Calculated properties

formula; symmetry; case; method; ionization potential (IP) [eV]
hexagonal Sn3BaO4(11-20) surface; P-62c, No. 190; terminated by half a plane of Sn, with half a plane of O, half a plane of Sn and BaO beneath, from the bulk band edges; r²SCAN; 4.24